| compound | space group | system | theory | remark | result |
|---|---|---|---|---|---|
| α-quartz SiO2 | P3221 | C on O's site next to interstitial H, charge -1, atom: O with 2 Si at 1.59 to 1.66 Å, 2.9 Å from the defect | r2SCAN | - | net Bader charge on O in the ground state -1.62 e; change in O Bader charge relative to the perfect crystal 0.00 e |
| hydroxylated monoclinic HfO2(-111), with 2.3 terminal OH and 2.3 bridging OH per nm² | - | surface O atom (bonded to Hf, and to Mo of the adsorbate; accepting an H bond from O; 0.1 Å above the adsorbate-free surface's top heavy atom) beside the adsorbed product of the step O-H* + MoO2Cl2 → O-MoO2Cl* + HCl, coverage 0.76 per nm² | r2SCAN on r2SCAN+rVV10 geometries | the product may have lower forms | net Bader charge of the oxygen atom in the ground state -1.03 e; Bader charge of O with the core hole (hole charge included) -0.67 e |
| hydroxylated α-Al2O3 (0001) facet with bridge-bonded OH at a surface concentration of 15.3/nm² | - | surface O atom (bonded to H and 2 Al, and to Hf of the adsorbate; donating 2 H bonds to O; 0.1 Å above the adsorbate-free surface's top heavy atom) beside the adsorbed product of the step O-H* + HfBr4 → O-HfBr3* + HBr, coverage 0.73 per nm² | r2SCAN on r2SCAN+rVV10 geometries | the product may have lower forms | net Bader charge of the oxygen atom in the ground state -1.49 e; Bader charge of O with the core hole (hole charge included) -0.93 e |